Computed values

compound  space group  theory  result
Hf2GaAl3  R-3m  PBEsol  GH 96.24 GPa; E_Hill 229.8 GPa; c11 251.5 GPa; c12 60.25 GPa; c13 63.11 GPa; c33 250.6 GPa
monoclinic intermetallic Pd5Ni4  C2/m, No. 12  PET-OMat-S (machine-learned potential)  GH 57.57 GPa; E_Hill 155.5 GPa; polycrystalline Poisson's ratio ν (Hill average) 0.351; polycrystalline P-wave velocity 4.879 km s⁻¹; S-wave velocity of the polycrystalline material 2.339 km s⁻¹; Debye temperature ΘD from the average sound velocity 329.3 K